With SG4, we obtain for URbO3Cl (P2_1/m) an ε∞ (isotropic average) of 3.534 and an orientationally averaged refractive index in the long-wavelength limit of 1.880.
With DFT-LDA, we obtain for HgLiCsTe2 (I-4m2) (remark: doubtful) an ε∞ (isotropic average) of 8.051 and an orientationally averaged refractive index in the long-wavelength limit of 2.837.
With DFT (PBEsol), we obtain for PbBiAsSe5 (P-1) (remark: doubtful) an ε∞ (isotropic average) of 17.98 and an orientationally averaged refractive index in the long-wavelength limit of 4.241.
With DFT (PBEsol), we obtain for AuRbSe (Cmcm) (ε_biax = +2% in the (001) plane, all other strains zero) an ε∞ (isotropic average) of 4.697 and an orientationally averaged refractive index in the long-wavelength limit of 2.167.